Relaxed structures from a DFT study of interstitial Ca at the perfect screw dislocation in Si (Fd-3m)

They can include metastable forms and reference structures, such as a clean host or a free molecule. Learned potentials proposed many of the starting structures, and made any amorphous part.

The defect in the dipole's cell (CaSi576), relaxed in r2SCAN:
577
Lattice="20.3435 -18.8596 1.9249 19.8426 18.8596 -1.9245 0 0 15.3992" pbc="T T T"
Si 28.89 9.824 -0.948
Si 13.287 8.96 -0.695
Si 26.654 9.086 -0.73
Si 13.281 6.605 -0.629
Si 15.505 9.77 -0.553
Si 24.41 13.019 -0.574
Si 17.762 5.875 -0.463
Si 24.434 5.928 -0.531
Si 19.979 6.685 -0.452
Si 19.973 9.041 -0.494
Si 22.193 9.85 -0.534
Si 15.506 12.128 -0.521
Si 22.189 12.209 -0.483
Si 17.724 12.934 -0.443
Si 17.789 3.521 -0.324
Si 17.705 15.289 -0.31
Si 19.914 16.106 -0.288
Si 13.571 -0.454 0.046
Si 32.468 0.318 0.018
Si 15.736 0.36 -0.034
Si 39.06 0.386 0.01
Si 19.85 18.458 -0.041
Si 5.596 0.443 0.082
Si 24.656 -3.499 0.391
Si 13.506 -2.812 0.359
Si 5.485 2.787 0.359
Si 34.527 3.477 0.415
Si 26.879 -2.691 0.533
Si 28.81 0.558 0.511
Si 11.321 -3.7 0.645
Si 32.312 2.654 0.571
Si 7.717 3.507 0.608
Si 11.308 -6.018 0.722
Si 7.711 5.881 0.702
Si 29.156 -6.671 0.835
Si 30.008 6.697 0.874
Si 30.019 9.052 0.935
Si 9.055 -6.678 1.048
Si 9.927 6.647 1.048
Si 9.93 9.01 0.966
Si 31.383 -5.934 1.19
Si 27.747 6.056 1.196
Si 12.169 9.741 1.193
Si 25.538 9.87 1.238
Si 31.371 -3.57 1.264
Si 12.204 2.674 1.347
Si 14.413 5.833 1.338
Si 25.542 12.23 1.301
Si 6.764 -2.661 1.38
Si 27.683 3.747 1.361
Si 16.632 6.642 1.437
Si 23.317 6.715 1.403
Si 16.629 8.999 1.387
Si 23.315 9.073 1.373
Si 18.848 9.806 1.431
Si 14.389 12.904 1.397
Si 4.544 -3.479 1.501
Si 33.593 -2.801 1.537
Si 25.528 2.793 1.55
Si 14.427 3.478 1.487
Si 21.099 5.907 1.48
Si 18.842 12.16 1.474
Si 21.058 12.971 1.466
Si 10.287 -0.549 1.603
Si 18.909 2.735 1.634
Si 21.118 3.551 1.612
Si 21.032 15.325 1.608
Si 25.501 0.431 1.843
Si 33.587 -0.454 1.898
Si 16.783 -0.433 1.948
Si 23.334 -0.38 1.917
Si 2.197 0.418 1.909
Si 12.408 0.352 1.882
Si 18.989 0.384 1.893
Si 6.677 -0.337 2.029
Si 35.777 0.359 1.955
Si 19.156 -16.123 2.186
Si 21.367 -15.305 2.204
Si 21.282 -3.539 2.204
Si 16.836 -2.785 2.181
Si 23.492 -2.723 2.249
Si 21.348 -12.95 2.334
Si 19.093 -6.7 2.337
Si 21.311 -5.894 2.345
Si 14.623 -3.587 2.288
Si 35.671 2.705 2.282
Si 4.36 3.575 2.285
Si 16.886 -12.217 2.38
Si 23.567 -12.147 2.407
Si 16.879 -9.859 2.427
Si 23.569 -9.789 2.438
Si 19.101 -9.056 2.382
Si 14.636 -5.941 2.421
Si 14.663 -13.02 2.479
Si 25.797 -6.625 2.509
Si 10.156 -2.77 2.513
Si 12.416 -9.081 2.631
Si 25.789 -8.982 2.574
Si 12.419 -6.734 2.634
Si 28.048 -3.486 2.572
Si 31.15 3.51 2.594
Si 28.034 -5.858 2.695
Si 8.812 2.865 2.655
Si 31.152 5.872 2.717
Si 8.711 0.56 2.932
Si 28.889 9.848 2.912
Si 7.935 -5.859 3.039
Si 28.743 0.625 2.961
Si 11.061 5.842 3.04
Si 32.523 -6.771 3.109
Si 26.649 9.118 3.149
Si 7.947 -3.491 3.157
Si 30.261 -2.765 3.186
Si 28.9 2.928 3.155
Si 11.061 3.477 3.181
Si 13.291 6.611 3.224
Si 26.633 6.774 3.166
Si 13.292 8.964 3.154
Si 24.425 5.948 3.331
Si 15.509 9.771 3.298
Si 22.189 9.844 3.313
Si 15.508 12.128 3.33
Si 24.407 13.008 3.268
Si 34.719 -3.599 3.449
Si 17.756 5.868 3.385
Si 19.974 6.679 3.396
Si 19.97 9.035 3.355
Si 22.187 12.201 3.365
Si 17.725 12.934 3.409
Si 3.396 -2.714 3.485
Si 15.563 2.695 3.472
Si 17.777 3.512 3.523
Si 24.424 3.593 3.465
Si 17.701 15.288 3.542
Si 36.931 -2.789 3.558
Si 22.222 2.774 3.562
Si 19.91 16.107 3.568
Si 3.243 -0.375 3.823
Si 36.92 -0.437 3.821
Si 26.721 -0.33 3.757
Si 15.611 0.354 3.826
Si 22.27 0.423 3.819
Si 19.853 18.456 3.846
Si 13.385 -0.459 3.93
Si 20.089 -0.403 3.85
Si 5.408 0.437 3.9
Si 32.515 0.365 3.881
Si 39.112 0.384 3.857
Si 22.493 -16.092 4.103
Si 18.039 -15.34 4.148
Si 17.952 -3.57 4.123
Si 20.161 -2.754 4.098
Si 30.394 -0.547 4.126
Si 24.636 -3.487 4.236
Si 13.495 -2.802 4.208
Si 5.471 2.795 4.211
Si 18.013 -12.984 4.284
Si 24.688 -12.932 4.335
Si 20.232 -12.177 4.27
Si 20.225 -9.821 4.309
Si 22.447 -9.017 4.349
Si 15.759 -6.723 4.334
Si 22.441 -6.658 4.296
Si 17.977 -5.924 4.256
Si 34.529 3.493 4.263
Si 13.543 -12.231 4.447
Si 15.761 -9.079 4.368
Si 24.663 -5.85 4.389
Si 26.855 -2.665 4.351
Si 32.308 2.688 4.409
Si 26.911 -12.152 4.504
Si 13.542 -9.88 4.508
Si 26.913 -9.797 4.515
Si 11.262 -3.52 4.46
Si 7.657 3.682 4.494
Si 11.268 -5.893 4.559
Si 7.669 5.999 4.566
Si 29.152 -6.69 4.682
Si 30.011 6.675 4.702
Si 29.143 -9.049 4.759
Si 9.933 9.014 4.813
Si 30.019 9.034 4.774
Si 9.051 -6.652 4.909
Si 9.923 6.658 4.891
Si 31.405 -6.026 5.004
Si 27.776 5.959 5.036
Si 12.172 9.738 5.046
Si 31.41 -3.7 5.061
Si 27.761 3.609 5.125
Si 25.521 9.896 5.098
Si 6.774 -2.692 5.202
Si 12.215 2.646 5.227
Si 14.412 5.824 5.194
Si 16.629 8.995 5.238
Si 23.307 9.08 5.228
Si 25.528 12.245 5.161
Si 14.387 12.905 5.246
Si 4.552 -3.496 5.341
Si 14.435 3.464 5.347
Si 21.089 5.913 5.333
Si 16.633 6.637 5.29
Si 23.303 6.724 5.259
Si 18.85 9.804 5.282
Si 18.846 12.161 5.325
Si 21.065 12.973 5.316
Si 33.597 -2.816 5.375
Si 25.555 2.803 5.381
Si 8.692 0.531 5.453
Si 18.898 2.737 5.484
Si 21.104 3.558 5.464
Si 21.041 15.329 5.455
Si 33.662 -0.458 5.715
Si 6.572 -0.369 5.735
Si 18.967 0.386 5.729
Si 25.612 0.452 5.661
Si 16.779 -0.435 5.757
Si 23.411 -0.369 5.756
Si 2.21 0.415 5.815
Si 35.831 0.356 5.782
Si 12.305 0.323 5.877
Si 19.17 -16.125 6.035
Si 16.829 -2.785 6.025
Si 21.379 -15.313 6.053
Si 14.618 -3.592 6.135
Si 21.284 -3.532 6.056
Si 23.495 -2.713 6.102
Si 35.677 2.697 6.118
Si 4.357 3.572 6.143
Si 21.355 -12.958 6.184
Si 16.887 -12.209 6.231
Si 19.102 -9.05 6.234
Si 19.095 -6.694 6.191
Si 21.313 -5.888 6.197
Si 14.665 -13.01 6.334
Si 23.574 -12.156 6.258
Si 16.881 -9.852 6.279
Si 23.567 -9.801 6.287
Si 14.635 -5.946 6.263
Si 25.793 -9.021 6.417
Si 12.411 -6.724 6.436
Si 25.786 -6.659 6.35
Si 28.002 -3.516 6.383
Si 8.822 2.754 6.362
Si 31.122 3.494 6.436
Si 12.409 -9.08 6.451
Si 28.011 -5.881 6.535
Si 10.167 -2.88 6.508
Si 30.361 -0.589 6.623
Si 31.136 5.861 6.56
Si 10.27 -0.575 6.783
Si 28.888 9.827 6.753
Si 7.918 -5.852 6.901
Si 30.246 -2.9 6.9
Si 11.043 5.843 6.884
Si 32.526 -6.78 6.963
Si 7.918 -3.489 7.038
Si 28.885 2.82 7.001
Si 11.03 3.476 7.004
Si 26.634 6.761 6.97
Si 13.286 8.96 7.007
Si 26.649 9.103 6.977
Si 13.281 6.605 7.073
Si 15.505 9.769 7.146
Si 24.41 13.02 7.133
Si 17.762 5.875 7.241
Si 24.426 5.944 7.171
Si 19.972 9.042 7.211
Si 22.191 9.851 7.17
Si 15.505 12.126 7.178
Si 22.189 12.208 7.221
Si 34.712 -3.598 7.299
Si 3.415 -2.716 7.329
Si 15.581 2.702 7.334
Si 24.427 3.591 7.294
Si 19.978 6.686 7.253
Si 17.722 12.932 7.257
Si 36.923 -2.793 7.409
Si 22.223 2.772 7.402
Si 17.789 3.522 7.382
Si 17.7 15.286 7.389
Si 19.911 16.104 7.412
Si 32.378 0.313 7.58
Si 22.272 0.419 7.642
Si 3.378 -0.374 7.689
Si 20.072 -0.402 7.69
Si 26.611 -0.383 7.66
Si 36.881 -0.445 7.688
Si 15.739 0.362 7.673
Si 39.066 0.383 7.715
Si 19.847 18.455 7.665
Si 13.573 -0.453 7.75
Si 5.601 0.442 7.786
Si 28.712 0.593 7.77
Si 20.158 -2.753 7.949
Si 22.489 -16.092 7.967
Si 18.043 -15.34 7.992
Si 17.947 -3.565 7.972
Si 18.014 -12.986 8.129
Si 20.232 -12.18 8.116
Si 22.437 -6.666 8.145
Si 17.97 -5.921 8.106
Si 24.632 -3.51 8.079
Si 13.508 -2.811 8.061
Si 5.486 2.786 8.061
Si 34.517 3.467 8.095
Si 24.689 -12.933 8.195
Si 20.224 -9.825 8.157
Si 15.755 -9.079 8.219
Si 22.444 -9.023 8.196
Si 15.75 -6.723 8.185
Si 24.659 -5.87 8.234
Si 26.849 -2.707 8.205
Si 32.297 2.641 8.211
Si 13.526 -12.223 8.294
Si 11.322 -3.698 8.347
Si 7.718 3.507 8.309
Si 26.904 -12.137 8.403
Si 13.526 -9.86 8.354
Si 26.908 -9.789 8.392
Si 11.309 -6.016 8.423
Si 7.711 5.881 8.402
Si 29.146 -6.694 8.523
Si 29.144 -9.053 8.609
Si 30.013 6.676 8.552
Si 30.021 9.036 8.627
Si 9.927 6.649 8.748
Si 9.927 9.012 8.667
Si 9.056 -6.675 8.75
Si 31.388 -5.994 8.833
Si 31.394 -3.656 8.868
Si 27.71 3.703 8.885
Si 27.757 6.024 8.869
Si 12.164 9.754 8.891
Si 25.54 9.867 8.949
Si 12.204 2.677 9.049
Si 14.41 5.84 9.044
Si 25.543 12.228 9.008
Si 6.765 -2.66 9.082
Si 16.631 6.645 9.14
Si 23.316 6.717 9.11
Si 16.626 9.002 9.09
Si 23.315 9.074 9.079
Si 18.845 9.807 9.134
Si 14.382 12.908 9.091
Si 4.545 -3.479 9.206
Si 33.576 -2.818 9.222
Si 25.542 2.8 9.215
Si 14.425 3.483 9.191
Si 21.1 5.907 9.186
Si 18.838 12.162 9.177
Si 21.055 12.971 9.168
Si 10.288 -0.547 9.304
Si 18.914 2.735 9.341
Si 21.124 3.551 9.319
Si 21.028 15.324 9.308
Si 33.47 -0.465 9.519
Si 25.508 0.447 9.526
Si 23.343 -0.38 9.614
Si 35.699 0.341 9.611
Si 2.195 0.417 9.613
Si 12.407 0.354 9.583
Si 18.989 0.386 9.611
Si 16.784 -0.433 9.658
Si 6.68 -0.337 9.732
Si 19.155 -16.126 9.888
Si 21.366 -15.309 9.907
Si 21.286 -3.539 9.906
Si 16.836 -2.785 9.886
Si 23.498 -2.723 9.95
Si 21.345 -12.955 10.036
Si 19.093 -6.701 10.037
Si 21.312 -5.894 10.046
Si 14.623 -3.589 9.991
Si 35.644 2.686 9.968
Si 4.36 3.575 9.987
Si 16.879 -12.222 10.077
Si 23.563 -12.154 10.109
Si 16.876 -9.863 10.126
Si 23.562 -9.799 10.138
Si 19.099 -9.058 10.082
Si 14.635 -5.944 10.122
Si 14.654 -13.028 10.169
Si 25.782 -6.65 10.204
Si 27.998 -3.546 10.226
Si 10.157 -2.77 10.214
Si 28.816 0.475 10.179
Si 31.151 3.483 10.248
Si 12.415 -9.088 10.328
Si 25.781 -9 10.273
Si 12.419 -6.74 10.334
Si 28.016 -5.899 10.385
Si 8.813 2.867 10.356
Si 31.149 5.849 10.402
Si 8.713 0.562 10.634
Si 28.893 9.835 10.606
Si 7.935 -5.859 10.741
Si 28.885 2.838 10.67
Si 11.059 5.847 10.742
Si 32.512 -6.755 10.806
Si 30.254 -2.991 10.763
Si 26.662 9.086 10.848
Si 7.948 -3.492 10.858
Si 11.061 3.482 10.882
Si 13.285 6.629 10.928
Si 26.653 6.729 10.853
Si 13.281 8.988 10.862
Si 24.435 5.936 11.03
Si 15.505 9.78 10.998
Si 22.189 9.844 11.017
Si 15.499 12.137 11.03
Si 24.406 13.007 10.97
Si 34.708 -3.596 11.146
Si 17.755 5.869 11.087
Si 19.973 6.68 11.099
Si 19.969 9.036 11.057
Si 22.186 12.201 11.067
Si 17.717 12.941 11.108
Si 3.394 -2.714 11.186
Si 15.564 2.696 11.173
Si 17.779 3.513 11.225
Si 24.454 3.581 11.153
Si 17.693 15.296 11.241
Si 36.92 -2.788 11.252
Si 30.39 -0.804 11.307
Si 22.246 2.767 11.263
Si 19.904 16.109 11.265
Si 26.84 -0.354 11.352
Si 3.242 -0.374 11.525
Si 36.86 -0.436 11.498
Si 15.607 0.354 11.53
Si 22.309 0.417 11.533
Si 39.07 0.381 11.545
Si 19.833 18.459 11.534
Si 13.382 -0.46 11.631
Si 20.115 -0.403 11.56
Si 32.454 0.3 11.56
Si 5.408 0.439 11.601
Si 22.493 -16.094 11.805
Si 18.02 -15.351 11.846
Si 17.958 -3.571 11.825
Si 20.171 -2.755 11.802
Si 24.667 -3.484 11.928
Si 13.493 -2.803 11.909
Si 5.473 2.796 11.912
Si 18.002 -12.993 11.981
Si 24.688 -12.932 12.036
Si 20.224 -12.182 11.97
Si 20.222 -9.823 12.009
Si 22.446 -9.017 12.049
Si 15.759 -6.727 12.034
Si 22.447 -6.656 11.995
Si 17.978 -5.926 11.956
Si 26.899 -2.67 12.04
Si 34.519 3.469 11.967
Si 13.537 -12.244 12.141
Si 15.758 -9.085 12.067
Si 24.674 -5.85 12.088
Si 32.287 2.667 12.094
Si 26.912 -12.152 12.206
Si 13.539 -9.889 12.207
Si 26.914 -9.797 12.217
Si 11.261 -3.524 12.16
Si 7.658 3.685 12.195
Si 11.268 -5.898 12.258
Si 7.671 6.003 12.268
Si 29.152 -6.687 12.385
Si 30.026 6.665 12.393
Si 29.144 -9.045 12.462
Si 9.932 9.024 12.518
Si 30.021 9.028 12.472
Si 9.052 -6.661 12.606
Si 9.924 6.666 12.593
Si 31.4 -6.008 12.715
Si 27.808 5.919 12.73
Si 31.406 -3.678 12.768
Si 27.782 3.556 12.844
Si 12.163 9.771 12.76
Si 25.529 9.881 12.791
Si 6.773 -2.692 12.902
Ca 29.648 1.219 12.881
Si 12.213 2.647 12.925
Si 14.409 5.828 12.891
Si 16.627 8.999 12.937
Si 23.312 9.071 12.926
Si 25.531 12.234 12.857
Si 4.55 -3.497 13.042
Si 14.433 3.466 13.044
Si 21.095 5.907 13.031
Si 16.63 6.64 12.988
Si 23.311 6.714 12.957
Si 18.847 9.808 12.981
Si 18.843 12.165 13.022
Si 14.384 12.913 12.952
Si 21.062 12.976 13.014
Si 33.594 -2.816 13.08
Si 25.573 2.781 13.083
Si 8.692 0.532 13.154
Si 18.907 2.735 13.182
Si 21.117 3.552 13.161
Si 21.039 15.332 13.152
Si 25.758 0.434 13.34
Si 33.602 -0.465 13.44
Si 6.572 -0.369 13.435
Si 18.974 0.383 13.427
Si 16.784 -0.438 13.454
Si 23.506 -0.374 13.452
Si 35.787 0.345 13.478
Si 2.196 0.417 13.508
Si 12.301 0.322 13.576
Si 19.157 -16.128 13.732
Si 16.83 -2.787 13.723
Si 21.371 -15.315 13.751
Si 14.619 -3.594 13.834
Si 21.304 -3.528 13.756
Si 23.528 -2.718 13.801
Si 35.664 2.686 13.829
Si 4.356 3.575 13.841
Si 21.352 -12.959 13.882
Si 16.876 -12.221 13.931
Si 19.1 -9.053 13.934
Si 19.098 -6.695 13.89
Si 21.321 -5.886 13.897
Si 14.648 -13.025 14.034
Si 23.572 -12.154 13.958
Si 16.876 -9.86 13.979
Si 23.569 -9.798 13.988
Si 14.635 -5.948 13.961
Si 25.797 -9.015 14.119
Si 12.411 -6.728 14.135
Si 25.796 -6.652 14.053
Si 28.019 -3.494 14.096
Si 8.822 2.754 14.061
Si 12.411 -9.085 14.15
Si 28.021 -5.864 14.24
Si 10.165 -2.881 14.206
Si 31.136 3.543 14.213
Si 31.135 5.899 14.279
Si 10.268 -0.577 14.482
Si 7.918 -5.857 14.597
Si 30.261 -2.899 14.647
Si 11.043 5.843 14.583
Si 32.508 -6.736 14.694
Si 7.917 -3.493 14.735
Si 11.03 3.476 14.703
Si 26.647 6.736 14.664
Si 30.455 -0.614 14.823
Si 28.87 2.886 14.932
Si 34.713 -3.591 15.005
Si 3.412 -2.714 15.026
Si 15.581 2.699 15.027
Si 24.443 3.572 15.002
Si 36.923 -2.786 15.115
Si 22.233 2.765 15.102
Si 22.307 0.411 15.323
Si 3.371 -0.372 15.381
Si 20.094 -0.404 15.376
Si 26.717 -0.359 15.427
Si 36.872 -0.436 15.384
Si 20.164 -2.754 15.643
Si 22.487 -16.09 15.663
Si 18.032 -15.345 15.691
Si 17.951 -3.564 15.668
Si 18.01 -12.989 15.829
Si 20.229 -12.181 15.814
Si 22.445 -6.661 15.845
Si 17.972 -5.92 15.804
Si 24.69 -12.929 15.894
Si 20.225 -9.825 15.856
Si 15.757 -9.078 15.919
Si 22.447 -9.019 15.896
Si 15.751 -6.721 15.884
Si 24.669 -5.859 15.936
Si 13.534 -12.219 16.003
Si 26.906 -12.13 16.104
Si 13.528 -9.855 16.057
Si 26.912 -9.779 16.094
Si 29.148 -9.035 16.314
